Calculated properties

compound; symmetry; system; functional; d_min(As–O), q = +1 [Å]; displacement of As from the lattice site in charge state +1 [Å]; d_min(As–O), q = -1 [Å]; displacement of As from the lattice site in charge state -1 [Å]
HfZrO4; P21; As on Zr's site, an ordered alloy; r2SCAN; 1.81; 0.29; 1.86; 0.36